We ran DFT (PBE) on Ti2V2CN (space group I-4m2) and found that its DOS within ~0.2 eV of E_F is 0.603 states/eV per atom.
When Cu2AgAl (space group Fm-3m) is calculated with DFT (PBE), the DOS within ~0.2 eV of E_F is 0.272 states/eV per atom and the average band velocity magnitude at E_F is 12.34 10⁵ m/s.
We ran DFT (LDA) on TaVS5 (space group I4mm) and found that its DOS within ~0.2 eV of E_F is 0.582 states/eV per atom.
We ran DFT (PBEsol) on SnZnSe2 (space group R-3m) and found that its DOS within ~0.2 eV of E_F is 0.157 states/eV per atom, its average band velocity magnitude at E_F is 6.176 10⁵ m/s, its G_H is 22.91 GPa, its E_Hill is 61.61 GPa, its second-order elastic constant C11 is 92.44 GPa and its second-order elastic constant C12 is 52.87 GPa.
We ran AM05 on WMo5 (space group P2/m) and found that its DOS within ~0.2 eV of E_F is 0.579 states/eV per atom.
We ran rev-vdW-DF2 on TiVGe4 (space group F222) (-1.6% uniaxial deformation along [100]) and found that its DOS within ~0.2 eV of E_F is 0.455 states/eV per atom.
We ran DFT (PBEsol) on Ca2MnVO6 (space group P4/mmm) and found that its DOS within ~0.2 eV of E_F is 0.196 states/eV per atom and its spin polarization P close to the Fermi level is -27.97 %.
When HfCoIrSi2 (space group Cmme) is calculated with DFT (r2SCAN), the DOS within ~0.2 eV of E_F is 0.342 states/eV per atom, the spin polarization P close to the Fermi level is 4.67 % and the highest spin magnetic moment among all atomic sites is 0.467 Bohr magnetons.
When TiSi2C3 (space group P3m1) (pressurized to 5 GPa) is calculated with DFT (PBEsol), the DOS within ~0.2 eV of E_F is 0.336 states/eV per atom.
We ran DFT (PBEsol) on AuCo3In4 (space group P3m1) and found that its DOS within ~0.2 eV of E_F is 0.894 states/eV per atom, its spin polarization P close to the Fermi level is -50.42 % and its highest spin magnetic moment among all atomic sites is 1.614 Bohr magnetons.
When MoSn2Te6 (space group R-3) is calculated with DFT (LDA), the DOS within ~0.2 eV of E_F is 0.632 states/eV per atom.
We ran DFT (PBEsol) on Ti3NiSi4 (space group Pm) (+2% isotropic strain within the (001) plane) and found that its DOS within ~0.2 eV of E_F is 0.497 states/eV per atom, its E_strain is 4.164 meV per atom and its mean in-plane stress σ_∥ (positive = tensile) is 2.478 GPa.
We ran DFT (LDA) on MoAsBr (space group P-6m2) and found that its DOS within ~0.2 eV of E_F is 0.991 states/eV per atom.
When CoPtNi2Si4 (space group Pm) (+1% uniaxial strain along [001]) is calculated with optB88-vdW, the DOS within ~0.2 eV of E_F is 0.280 states/eV per atom.
When Ti2P2As3I3 (space group Cm) (+3% uniaxial deformation along [010]) is calculated with PBE+D3(BJ), the DOS within ~0.2 eV of E_F is 0.497 states/eV per atom, the E_strain is 3.796 meV per atom and the stress along the uniaxial loading direction (positive for tension) is 1.503 GPa.
When BaSrRu2O6 (space group Fm-3m) is calculated with DFT (PBEsol), the DOS within ~0.2 eV of E_F is 0.557 states/eV per atom, the spin polarization P close to the Fermi level is 7.71 % and the highest spin magnetic moment among all atomic sites is 1.022 Bohr magnetons.
We ran DFT (PBE) on TiWRuPt (space group P4mm) and found that its DOS within ~0.2 eV of E_F is 0.825 states/eV per atom, its average band velocity magnitude at E_F is 3.247 10⁵ m/s, its isotropically averaged Drude plasma energy is 4.138 eV, its intraband plasma energy for polarisation parallel to the basal plane is 4.592 eV, its intraband plasma frequency ω_p (E ∥ c) is 3.030 eV and its product of resistivity and electron mean free path, averaged over directions is 11.15 10⁻¹⁶ Ω m².
We ran SCAN on SiSH2 (space group P4/mmm) and found that its DOS within ~0.2 eV of E_F is 0.176 states/eV per atom and its average band velocity magnitude at E_F is 4.227 10⁵ m/s.
We ran DFT (PBE) on fluorite-type NbH2 (space group Fm-3m) and found that its DOS within ~0.2 eV of E_F is 0.338 states/eV per atom and its average band velocity magnitude at E_F is 5.322 10⁵ m/s.
We ran DFT (PBEsol) on CuRu3 (space group R-3m) and found that its DOS within ~0.2 eV of E_F is 0.885 states/eV per atom.
We ran DFT (PBE) on B2 LiAg (+2% uniaxial deformation along [110]) and found that its DOS within ~0.2 eV of E_F is 0.299 states/eV per atom, its E_strain is 0.957 meV per atom and its stress along the uniaxial loading direction (positive for tension) is 0.749 GPa.
When TaW2MoN4 (space group P3m1) (+1.2% biaxial strain in the (0001) plane) is calculated with DFT (PBEsol), the DOS within ~0.2 eV of E_F is 0.711 states/eV per atom, the E_strain is 2.664 meV per atom and the mean in-plane stress σ_∥ (positive = tensile) is 3.273 GPa.
We ran DFT (PBE) on Co3Ag3Sn2 (space group Pmm2) and found that its DOS within ~0.2 eV of E_F is 1.051 states/eV per atom, its spin polarization P close to the Fermi level is -65.03 % and its highest spin magnetic moment among all atomic sites is 1.555 Bohr magnetons.
When Ga4N3As (space group P3m1) is calculated with DFT (LDA), the DOS within ~0.2 eV of E_F is 0.153 states/eV per atom.